With r²SCAN+rVV10, we obtain for Sn-doped rutile TiO2 (1 Sn replacing Ti in 8 formula units) (C2/m phase, (110) film, biaxial strain of 0%) (remark: not checked against measurements) an avg. bond distance for Ti of 1.955 Å, a shortest Ti–X bond (X = any bonded atom) of 1.901 Å, an effective number of nearest neighbors around Ti of 5.9, a maximum displacement of titanium atoms from their ideal sites of 0.10 Å, an avg. bond distance for Sn of 2.042 Å and a shortest Sn–X bond (X = any bonded atom) of 2.031 Å.

Calculations on an anatase cell of 8 TiO2 units with 1 of its titanium atoms replaced by zirconium (P-42m phase, (101) film, biaxial strain of 0%) with r²SCAN+rVV10 (remark: not checked against measurements) yield an avg. bond distance for Ti of 1.949 Å, a shortest Ti–X bond (X = any bonded atom) of 1.898 Å, an effective number of nearest neighbors around Ti of 5.9, a maximum displacement of titanium atoms from their ideal sites of 0.08 Å, an avg. bond distance for Zr of 2.060 Å and a shortest Zr–X bond (X = any bonded atom) of 2.036 Å.

Calculations on anatase-phase TiO2 with 1 In substituted for Ti and 1 H inserted interstitially in a cell of 8 formula units (most stable configuration found, cell and ions fully relaxed, Cm symmetry) with r²SCAN+rVV10 (remark: not checked against measurements) yield an avg. bond distance for Ti of 1.942 Å, an effective number of nearest neighbors around Ti of 5.7, an avg. bond distance for In of 2.117 Å, an effective number of nearest neighbors around In of 5.7, an avg. bond distance for H of 0.979 Å and an effective number of nearest neighbors around H of 1.

Calculations on Sc/Mo co-substituted anatase TiO2 with 2 Sc and 1 Mo on the Ti sublattice per 8 f.u. (most stable configuration found, cell and ions fully relaxed, Cm symmetry) with r²SCAN+rVV10 (remark: not checked against measurements) yield an avg. bond distance for Ti of 1.947 Å, an effective number of nearest neighbors around Ti of 5.8, an avg. bond distance for Sc of 2.066 Å, an effective number of nearest neighbors around Sc of 5.9, an avg. bond distance for Mo of 1.896 Å and an effective number of nearest neighbors around Mo of 5.8.